DFT results

Within r²SCAN+SOC, the (11-20) surface of SrPdTe in P-6m2 (9.2 Å film) (remark: doubtful: it includes the strain energy of another functional's geometry) is found to have a surface energy of 0.69 J/m². Within PET-OMAD-S (machine-learned potential), beryllium substituting for platinum in Pt2B in P63/mmc, no. 194 (1/16 substitution) is found to have a substitution energy of 0.37 eV. the ZnInNO(010) surface in Pmc21, no. 26 (slab thickness = 17.4 Å) was studied in optB88-vdW (remark: doubtful: it includes the strain energy of another functional's geometry), where its surface energy equals 1.80 J/m². A two-dimensional crystal of Sb2AsSe2 in C2/m, no. 12 (1L) was studied in HSE06+D3, where its cleavage energy equals 0.40 J/m².